Co2 Rh1 [P-3m1, trigonal] by RPBE (remark: doubtful: it includes the strain energy of another functional's geometry) => heat of formation 0.06 eV per atom
Ga2 N1 P1 [R3m, rhombohedral], (11-20) surface plane, 7.1 Å film by GGA-PBE => E_vac − E_CBM 4.35 eV